Computed values

Task: estimate the r2SCAN ΔSCF on r2SCAN+rVV10 geometries result for a surface Si atom (bonded to Si and 2 Ge, and to O of the adsorbate; level with the adsorbate-free surface's top heavy atom) beside reacted tBuCOOH (turned into C5H11O2 (with H from the slab, on Si)) on Si0.5Ge0.5(100)(2×1) surface with one hydrogen atom bonded to each end of every dimer (adsorbed at a surface density of 0.82 × 10¹⁴ per cm²) (remark: one random arrangement of the alloy; other products may be lower).
Answer: Si 2p3/2 core-electron binding energy (CEBE) from the adsorbate-free substrate's vacuum level on a scale anchored to one measured line 104.80 eV, Si 2p3/2 relative binding energy (substrate line set to zero) 0.85 eV, Si 2p3/2 BE shift from the substrate line (initial-state part only) 0.52 eV and screening component of the substrate-referenced silicon 2p3/2 binding-energy shift 0.33 eV

Q: What does PBEsol ΔSCF on r2SCAN+rVV10 geometries give for a Si atom (in C3H9Si; bonded to 3 C, and to N of the surface) of the adsorbed product of the step N-H* + SiMe3Cl → N-SiMe3* + HCl on β-Si3N4 (0001) facet functionalized with NH2 at 6.0/nm² and NH at 6.0/nm² (adsorbed at a surface density of 0.67 × 10¹⁴ per cm²) (remark: its lab check passed, but had no case like this; the product may have lower forms)?
A: The Si 2p3/2 core-electron binding energy (CEBE) from the adsorbate-free substrate's vacuum level on a scale anchored to one measured line is 104.57 eV and the Si 2p3/2 relative binding energy (substrate line set to zero) is 0.01 eV.